First-principles data

amorphous InGaZnO4 of low density (4.75 g/cm³), O atom (bonded to 1 In and 2 Ga at 1.85 to 2.10 Å), defect-free, quenched sample 1
functional: LAK on r2SCAN geometries
remark: such values missed their lab check; a learned potential made the glass
¹⁷O quadrupole coupling constant (C_Q): 5.57 MHz